Calculated properties

PBEsol run on Cs2S in Pnma, (110) surface, 13.5 Å film finished: surface energy σ = 0.19 J/m^2
PBEsol run on Mo2C (dimolybdenum carbide) in P-31m, No. 162 finished: mean density of states in a window of roughly ±0.4 eV centred on EF = 0.638 states/eV per atom